CsKGe₂As₂ (P3m1) by GGA-PBEsol => incompressibility 33 GPa
LiLa2AgO2S2 (P-4m2) by PBEsol+U => harmonic mean of the directional hole effective masses 0.615 mₑ
Ba₆GaBiSb (P6̄) by GGA-PBEsol => average DOS within approximately ±0.2 eV of the Fermi level 1.067 states/eV per atom
Ba₂GaTaO₆ (Fm3̄m) by GGA-PBEsol => incompressibility 169 GPa
BeGa2SiN4 (I-42m) by r²SCAN => Debye temperature (elastic) 819.7 K
C7H5P (Pc), on the lattice of C7H5As by r²SCAN+D3(BJ) => effective mass of electrons 2.32 mₑ
CoNi₄ (I4/m), +4.5% shear deformation between [110] and [001] by GGA-PBEsol => average nearest-neighbor distance 2.393 Å, distance from cobalt to the closest atom in its first coordination shell 2.395 Å, longest Co bond length in the first coordination shell 2.494 Å
MnPt₇ (Cmmm) by GGA-PBEsol => theoretical density 19.96 g/cm³, average nearest-neighbor distance 2.715 Å, cell length a 5.479 Å, lattice parameter b 11.08 Å, c-axis lattice parameter 3.893 Å, avg. NN distance at the Pt site (12 neighbors) 2.758 Å